DFT results

Task: estimate the PBEsol result for S diffusion along the Σ9 (221)[1-10] symmetric tilt grain boundary in fcc Cu (remark: the same calculation in r2SCAN missed its lab check).
Answer: migration barrier of the pair of substitutional S and a vacancy on Cu sites (along [1-10]) 0.31 eV, migration barrier of the pair of substitutional S and a vacancy on Cu sites (along [11-4]) 0.72 eV, migration barrier of the S interstitial or interstitialcy (along [1-10]) 0.50 eV and migration barrier of the S interstitial or interstitialcy (along [11-4]) 1.02 eV